crystal  system  method  remark  result
amorphous phase of In-Ga-Zn-O with 2:3:1 cation stoichiometry  O atom (neighbours In at 2.07 Å (which has 5 O), In at 2.13 Å (6 O), In at 2.14 Å (6 O), In at 2.30 Å (6 O)), sample 4, generated by quenching, no defect introduced, smeared by 1 eV, energy axis anchored to the peak position measured for ZnO  r²SCAN with a full core hole  not checked against measurements; a learned potential made the glass  O K-edge σ_abs at peak 1 of 4 1.36 Mb; O K-edge XANES peak height (absolute cross section, 2nd of 4 peaks) 0.76 Mb; σ_peak (O K-edge XAS, peak 3 of 4) 0.70 Mb; cross section at the 4th of 4 maxima in the O K-edge XANES 0.49 Mb
a-In-Zn-O (cation ratio In:Zn = 1:1)  O atom (bonded to 1 In and 3 Zn at 1.92 to 2.16 Å), defect-free, melt-quenched sample 6  r2SCAN  such values missed their lab check; a learned potential made the glass  ¹⁷O quadrupole coupling constant (C_Q) -1.87 MHz; η (EFG) 0.52